NaMgH3 (sodium magnesium hydride) (space group Pnma), ion: H, by: vacancy by the learned potential PET-MAD (on structures that it relaxed and DFT didn't) => MLIP energy barrier for hydrogen migration via the vacancy mechanism 0.28 eV, 3D percolation barrier for hydrogen vacancy hopping, computed with a machine-learning force field (MLFF) 0.30 eV
NaH (sodium hydride) (space group Fm-3m), ion: H, by: vacancy by the learned potential PET-MAD (on structures that it relaxed and DFT didn't) => MLIP energy barrier for hydrogen migration via the vacancy mechanism 0.51 eV, 3D percolation barrier for hydrogen vacancy hopping, computed with a machine-learning force field (MLFF) 0.51 eV